DFT results

formula	system	method	remark	result
Si substituting for Mo at the Σ3 (111)[1-10] symmetric tilt grain boundary in bcc Mo	GB coverage of one Si atom per 0.17 nm², uniaxial strain along the GB normal at 0 K with no lateral strain, 30-site bicrystal supercell, shortest dimension 4.5 Å, 14 Å between GBs, zero strain at the solute-free bicrystal length, positive in tension	r²SCAN	-	normal component of stress at 0% extension 4.8 GPa; normal component of stress at 3% extension 12.9 GPa; normal component of stress at 6% extension 19.8 GPa; normal component of stress at 9% extension 25.2 GPa; normal component of stress at 12% extension 28.7 GPa
substitutional antimony impurity at the Σ5 (210)[001] symmetric tilt grain boundary in face-centered cubic copper	GB coverage of one Sb atom per 0.14 nm², uniaxial strain along the GB normal at 0 K with no lateral strain, 30-site bicrystal supercell, shortest dimension 3.6 Å, 12 Å between GBs, zero strain at the solute-free bicrystal length, positive in tension	PBEsol	not fully relaxed	normal component of stress at 21% extension 9.1 GPa